DFT results

According to LDA, Rh2CuAl8 in C2/m has a density of states N(E) averaged over approximately EF ± 0.4 eV of 0.300 states/eV per atom. According to optB88-vdW, neutral carbon in an interstitial position (C(i)) in Hf2TiGe2 in P4/mbm (30 atoms/cell) has a density of states N(E) averaged over approximately EF ± 0.4 eV of 0.667 states/eV per atom.